| crystal | system | functional | remark | log10 P at 25 °C for that cell (dilute-gas permeability P in mol/(m·s·Pa)) | log10 P at 200 °C for that cell (dilute-gas permeability P in mol/(m·s·Pa)) | log10 P at 400 °C for that cell (dilute-gas permeability P in mol/(m·s·Pa)) | log10 P at 900 °C for that cell (dilute-gas permeability P in mol/(m·s·Pa)) |
|---|---|---|---|---|---|---|---|
| amorphous SiO_x network with stoichiometry x = 1.75 (represented by Si40O70) | one He atom, at one cell's bottleneck, in a ring of 7 Si and 6 O atoms, centred 2.45 Å from the nearest atom of the undisturbed glass, closest contact He to O 2.52 Å | transition-state theory on r2SCAN+rVV10 | not checked against measurements; the glass is a bond-switching model; uncertain by an order of magnitude or more; a real film may be far more permeable | -14.2 | -13.7 | -13.5 | -13.2 |